Computed values

Task: estimate the rev-vdW-DF2 result for the carbon-depositing step CCCHCHCHCC* → CCHCHCHCC* + C* on the (100) face of rhodium (remark: the barrier may be far too high, as the path may not begin at the reactant's lowest pose).
Answer: C–C distance at the transition state (breaking bond) 1.91 Å, imaginary frequency of the transition state (magnitude, rigid slab) 339 cm-1, net Bader charge of the adsorbate at the transition state -1.02 e and ΔE_ZPE‡ for the forward reaction -0.05 eV

Q: What does rev-vdW-DF2 give for the reaction cyclo[CCCHCHCH]* → CCHCHCHC* on Al/Cu-terminated θ-CuAl2(101)?
A: The C–C distance at the transition state (breaking bond) is 2.13 Å, the imaginary frequency of the transition state (magnitude, rigid slab) is 195 cm-1, the net Bader charge of the adsorbate at the transition state is -2.05 e and the ΔE_ZPE‡ for the forward reaction is -0.06 eV.